Within PBEsol+D3, a Ge atom occupying a Bi lattice site in BiAl3O6 (space group R3) (on 1 of 4 sublattice sites) (remark: doubtful: it includes the strain energy of another functional's geometry) is found to have an energy of substitution of 0.52 eV. A P atom occupying a Se lattice site (3-fold site) in Sc2Se2Te (space group R3m) (25% P doping, -1% biaxial strain in the (0001) plane) was studied in DFT (LDA) (remark: doubtful), where its total magnetization of the cell equals 0.303 μB and its highest spin moment of any atom equals 0.178 μB. Si4Ge3C (space group P-43m) was studied in PET-MAD-S 1.6 (machine-learned potential), where its maximum phonon frequency at Γ (simulation cell) equals 584.1 1/cm and its E_mix (ref. SiC and SiGe, both F-43m) equals 264.3 meV per atom. Pt2ZnAg (space group P4/mmm) was studied in DFT-PBEsol, where its length of lattice vector a equals 3.946 Å and its unit-cell parameter c equals 3.836 Å. BiSbTe3 (space group P21/m) was studied in PBE+D3(BJ), where its volume per atom equals 32.6 Å3/atom. Within PET-MAD-S 1.6 (machine-learned potential), a neutral Zr vacancy (site 1 of 2) in ordered Zr0.75Ti0.25N (space group P4/mmm) (+0.75% biaxial (001) strain, 32-atom supercell, elemental reference states) is found to have a ΔEf of 2.80 eV. A Pt atom occupying a Ni lattice site in ThNi2 (space group Fd-3m) (on 1 of 16 sublattice sites) was studied in DFT (r2SCAN), where its density of states N(E) averaged over approximately EF ± 0.4 eV equals 0.963 states/eV per atom. Within DFT (LDA), the (001) surface of ZrTi2N3 (space group Immm) (film 9.2 angstroms in thickness) (remark: doubtful: it includes the strain energy of another functional's geometry) is found to have a surface energy per unit area of 3.21 J/m^2.